First-principles data

crystal	space group	functional	enthalpy of mixing ΔH_mix from the P3m1 end members BaAlGeH and BaAlSiH [meV/atom]
Al3Ba3GeH3Si2	R3, no. 146	PBE	0.008